Computed values

rev-vdW-DF2 run on Q³ α-cristobalite SiO₂(101) surface (4.9 SiOH nm⁻²), band of the rock of CH3 bonded to Si (mixed with the antisymmetric Si-C stretch of CH3 bonded to Si; the 3rd highest in wavenumber of 3 such; one mode per cell) at the reacting site after the step O-H* + SiMe3(OEt) → O-SiMe2(OEt)* + CH4, 1.6 nm² cell (remark: not checked against measurements; the product may have lower forms) finished: IR intensity per cell from the dynamic dipole normal to the surface = 0.1 km/mol